ωB97M-V/SMD//B3LYP-D4 with no outer waters predicts that [In(C6H4N3)(H2O)6]²⁺ in aqueous solution (pentagonal bipyramidal, singlet, ligand bound by 1 ring N; ligand, in any protonation state: benzotriazole) has a WBI between In and the donor N atom in the ligand ring of 0.48, a lowest In–OH2 Wiberg bond index of 0.24 and a WBI_max(In–OH₂) of 0.33.